Ti₂Sc₂O₇(111) surface (C2/m) / r2SCAN+rVV10 (remark: about 0.9 eV more on a face of like energy) / semilocal EA: 2.90 eV / semilocal IP: 7.09 eV
zinc-blende GeSi (F-43m), (210) surface / r2SCAN+rVV10 / semilocal EA: 4.02 eV / semilocal IP: 4.72 eV
Zn3BeO4 (I-42m), (110) surface / r2SCAN+rVV10 / semilocal EA: 4.29 eV / semilocal IP: 6.39 eV
scheelite-type ThGeO₄(001) surface / r2SCAN+rVV10 / semilocal EA: 2.51 eV / semilocal IP: 7.41 eV
Ta₃AgO₈(011) surface (Ibam) / DFT (r2SCAN) (remark: about 1.1 eV less on a face of like energy) / semilocal EA: 4.75 eV / semilocal IP: 7.25 eV
CdSiN₂(100) surface (Pna2₁) / r2SCAN+rVV10 / semilocal EA: 3.58 eV / semilocal IP: 5.58 eV
CdBiCsTe₃(010) surface (Cmcm) / r2SCAN+rVV10 / semilocal EA: 2.15 eV / semilocal IP: 3.18 eV
CaMg2Bi2 (P-3m1), (10-11) surface / r2SCAN+rVV10 / semilocal EA: 2.69 eV / semilocal IP: 3.74 eV
BiInO3 (Pna21), (110) surface / r2SCAN+rVV10 (remark: about 0.7 eV more on a face of like energy; a learned potential puts a cut that couldn't be used 0.13 J/m² lower) / semilocal EA: 2.18 eV / semilocal IP: 5.59 eV
RhNaCs₂F₆(111) surface (Fm-3m) / r2SCAN+rVV10 (remark: about 1.7 eV more on a face of like energy) / semilocal EA: 1.67 eV / semilocal IP: 4.21 eV
ordered Mg₀.₅Cd₀.₅Te(100) surface (P-4m2) / r2SCAN+rVV10 / semilocal EA: 3.88 eV / semilocal IP: 5.85 eV
Al₂GeSe(110) surface (I-42d) / r2SCAN+rVV10 / semilocal EA: 3.82 eV / semilocal IP: 5.30 eV
HgBaO₂(01-12) surface (R-3m) / r2SCAN+rVV10 / semilocal EA: 1.99 eV / semilocal IP: 4.85 eV
NaSbF₆(100) surface (Fm-3m) / r2SCAN+rVV10 / semilocal EA: 4.26 eV / semilocal IP: 10.51 eV
TiPbO₃(021) surface (Pbam) / DFT (r2SCAN) (remark: about 0.3 eV less on a face of like energy; the crystal distorts in a learned potential) / semilocal EA: 4.38 eV / semilocal IP: 6.27 eV; vs lab value: TiPbO3 (P4mm): ionisation energy = 6.9 eV (valence band maximum relative to vacuum)
CdCu₂SiTe₂S₂(100) surface (C2) / r2SCAN+rVV10 / semilocal EA: 3.66 eV / semilocal IP: 4.66 eV
Ag2Al2SeS3 (C2), (001) surface / r2SCAN+rVV10 (remark: from the mean of two faces 0.4 eV apart) / semilocal EA: 3.89 eV / semilocal IP: 6.19 eV
Zn₂HgMgSe₄(110) surface (I-42m) / r2SCAN+rVV10 / semilocal EA: 4.45 eV / semilocal IP: 5.99 eV
AcH3 (Fm-3m), (111) surface / r2SCAN+rVV10 / semilocal EA: 2.15 eV / semilocal IP: 3.19 eV
Ta2Si2O7 (Cmc21), (010) surface / DFT (r2SCAN) (remark: the crystal distorts in a learned potential) / semilocal EA: 4.59 eV / semilocal IP: 5.59 eV
Er₂GeO₅(100) surface (C2/c) / DFT (r2SCAN) (remark: about 0.7 eV more on a face of like energy; 4f levels left out) / semilocal EA: 1.86 eV / semilocal IP: 6.47 eV
melilite-type MgBa₂Ge₂O₇(001) surface / r2SCAN+rVV10 (remark: about 3.0 eV more on a face of like energy) / semilocal EA: -0.68 eV / semilocal IP: 3.65 eV
monoclinic AgSbS₂(101) surface (C2/c) / r2SCAN+rVV10 (remark: about 0.8 eV more on a face of like energy) / semilocal EA: 3.57 eV / semilocal IP: 5.05 eV
Nd₂O₂Se(01-11) surface (P-3m1) / r2SCAN+rVV10 (remark: 4f levels left out) / semilocal EA: 2.63 eV / semilocal IP: 5.10 eV
FeSbSe(010) surface (P2₁/c) / r2SCAN+rVV10 / semilocal EA: 4.35 eV / semilocal IP: 5.07 eV
Th₃AsN₃(11-23) surface (R-3) / r2SCAN+rVV10 / semilocal EA: 3.86 eV / semilocal IP: 4.34 eV
orthorhombic SnCd₂O₄(010) surface / r2SCAN+rVV10 / semilocal EA: 5.17 eV / semilocal IP: 6.30 eV
MgGeAs2 (I-42d), (110) surface / r2SCAN+rVV10 / semilocal EA: 3.95 eV / semilocal IP: 5.21 eV
InNaS₂(10-14) surface (R-3m) / r2SCAN+rVV10 / semilocal EA: 3.37 eV / semilocal IP: 5.73 eV
RhNbO4 (I41md), (100) surface / r2SCAN+rVV10 / semilocal EA: 5.06 eV / semilocal IP: 6.27 eV
GaHgSbTe(11-20) surface (R3m) / r2SCAN+rVV10 / semilocal EA: 4.57 eV / semilocal IP: 4.64 eV
ordered ZnTe₀.₂₅S₀.₇₅(110) surface (P-43m) / r2SCAN+rVV10 / semilocal EA: 4.21 eV / semilocal IP: 5.90 eV